Simulation summary

r²SCANh run on Y16CuZn7S32 (space group P-43m) finished: energy of formation = -1.95 eV per atom
r2SCAN meta-GGA run on Sc4Pd3Cu (space group P4/mmm), neutral scandium vacancy, Sc-rich finished: defect formation energy = 2.13 eV
r²SCAN+rVV10 run on Cu3AuGa4Te8 (space group P1) finished: volume = 27.5 Å³ per atom
r2SCAN meta-GGA run on ordered ZnGe0.5Si0.5Sb2 (space group I-4) finished: net moment = 0.00 μB per atom